First-principles data

| Formula | System | Theory | Remark | Dissociation energy at 0 K [eV] |
|---|---|---|---|---|
| gas-phase dissociation Fe(CO)3(CNMe)⁻ → Fe(CO)3⁻ + CNMe | CNMe: methyl isocyanide | ωB97M-V//ωB97X-D3(BJ) | not checked against measurements; a ground state's spin is unsure | 1.49 |
| gas-phase dissociation MeSO3H⁻ (in loosely held pieces) → CH3SO2 + OH⁻ | parent molecule: methanesulfonic acid | ωB97M-V//ωB97X-D3(BJ) | not checked against measurements | 2.16 |
| gas-phase dissociation TaCl2(NMe2)⁺ → TaCl(NMe2)⁺ + Cl | - | ωB97M-V//ωB97X-D3(BJ) | not checked against measurements; a ground state's spin is unsure | 5.00 |
| gas-phase dissociation Ru(allyl)(CO)2⁺ → Ru(allyl)(CO)⁺ + CO | - | ωB97M-V//ωB97X-D3(BJ) | not checked against measurements | 1.64 |
| gas-phase unimolecular decomposition of the InF2I cation to InFI + F⁺ | - | ωB97M-V//ωB97X-D3(BJ) | not checked against measurements | 11.75 |
| gas-phase dissociation InMe(OMe)⁺ → InMe + OCH3⁺ (rearranged) | - | ωB97M-V//ωB97X-D3(BJ) | not checked against measurements | 2.40 |
| the gas-phase dissociation YCl2(OEt)⁺ → YCl2 + OEt⁺ (rearranged) | - | ωB97M-V//ωB97X-D3(BJ) | not checked against measurements | 1.80 |
| gas-phase dissociation InMe(NHMe)⁻ → In(NHMe)⁻ + CH3 | - | ωB97M-V//ωB97X-D3(BJ) | not checked against measurements | 2.32 |
| the gas-phase dissociation Hf(SiH3)Cl3⁺ → HfCl3 + SiH3⁺ | - | ωB97M-V//ωB97X-D3(BJ) | not checked against measurements | 1.59 |
| the gas-phase dissociation InMeI⁺ → InMe + I⁺ | - | ωB97M-V//ωB97X-D3(BJ) | not checked against measurements | 5.25 |
| the gas-phase dissociation SnMe3Br⁻ → SnMe2Br⁻ + CH3 | - | ωB97M-V//ωB97X-D3(BJ) | not checked against measurements | 0.87 |
| the gas-phase dissociation AlH2(SiH3)⁻ → AlH(SiH3) + H⁻ | - | ωB97M-V//ωB97X-D3(BJ) | not checked against measurements | 3.50 |